DFT results

When hexagonal Li₃MoBr₆ [P6̄2m] (double counting: following, kelvin: 600) is calculated with PBEsol+DMFT at 600 K, paramagnetic, the paramagnet's gap by DMFT is 1.3 eV, the paramagnet's largest lasting local moment along one axis by DMFT is 2.1 μB and the largest instantaneous local moment along one axis by DMFT is 2.46 μB.
We ran GGA-PBE on cubic NaSrBi [F4̄3m] and found that its volume is 39.5 Å³ per atom.